Q: What does r2SCAN+rVV10 give for an isolated slab with 5 metal-atom layers built from bulk ferroelectric Pca21 ZrO2 in the (111) orientation (polar axis along c, under +3% biaxial strain, clean surfaces) (remark: this method missed its lab check)?
A: The change from the bulk in the spacing between cation layers 1 and 2 (counted from the polarization's positive face) is -2.2 %, the change from the bulk in the spacing between cation layers 2 and 3 (counted from the polarization's positive face) is -0.3 %, the change from the bulk in the spacing between cation layers 3 and 4 (counted from the polarization's positive face) is -1.0 % and the change from the bulk in the spacing between cation layers 4 and 5 (counted from the polarization's positive face) is -2.1 %.

Q: What does r2SCAN+rVV10 give for a freestanding (101)-oriented tetragonal HfO2 (P42/nmc) thin film with a thickness of 5 cation layers (hkl in the 3.6 × 3.6 × 5.2 Å cell setting, 2 H2O/45 Å² adsorbed on each face) (remark: not checked against measurements; it may have no barrier to the lower form; only metastable)?
A: The change from the bulk in the spacing between cation layers 1 and 2 (counted from the surface, mean of both faces) is 0.5 % and the change from the bulk in the spacing between cation layers 2 and 3 (counted from the surface, mean of both faces) is 0.1 %.